DFT results

RPBE on r²SCAN geometries predicts that La_Mo substitutional defect in amorphous MoN (arithmetic mean over sites) (remark: not checked against measurements; a learned potential made the glass; some hops end in hardly any well; only 1 site gave a value; sites were chosen for an easy hop of the host's atom) has a barrier to hop into a neighbouring Mo vacancy of 0.01 eV and an activation energy of the vacancy hop relative to Mo's own (barrier difference less binding) of -2.42 eV.